Calculated properties

AlH(N(CH₃)₃)* on mixed Al/Co-terminated CoAl(110)
functional: rev-vdW-DF2
shortest bond from adsorbate Al to surface Co: 2.22 Å
shortest bond from adsorbate Al to surface Al: 2.71 Å
shortest bond from adsorbate H to surface Co: 1.55 Å
Al-N bond length within the adsorbate: 2.02 Å
C-N bond length within the adsorbate: 1.49 Å
Al-H bond length within the adsorbate: 1.93 Å